3C-carborundum (F-43m), vanadium at the silicon position, charge +1, no free-carrier scattering; r2SCAN + T-matrix and Boltzmann transport (remark: this method missed its lab check on dopants that give free carriers; the defect's scattering is probably a little low; may not be converged in the phonon mesh); 300 K lattice thermal conductivity at a defect density of 1E17 cm-3: 504 W m⁻¹ K⁻¹; phonon heat conductivity for 1 × 10¹⁸ defects per cubic centimetre at 300 K: 497 W m⁻¹ K⁻¹; phononic thermal conductivity at 300 K with 1 × 10¹⁹ defects per cubic centimetre: 444 W m⁻¹ K⁻¹; κL at 300 K with 1 × 10²⁰ defects/cm³: 289 W m⁻¹ K⁻¹; κph (T = 300 K, n_def = 1 × 10²¹ cm⁻³): 135 W m⁻¹ K⁻¹